Calculated properties

When a neutral Ni vacancy (6-fold site) in Ni2AgAl3 (P3m1) (24-atom cell) is calculated with r2SCAN, the near-Fermi-level density of states (DOS, window half-width ≈ 0.4 eV) is 0.474 states/eV per atom.

We ran PBEsol on the point defect Pd(Ti) in rock-salt TiN (Fm-3m, #225) (6.25% Pd doping) and found that its near-Fermi-level density of states (DOS, window half-width ≈ 0.4 eV) is 0.470 states/eV per atom.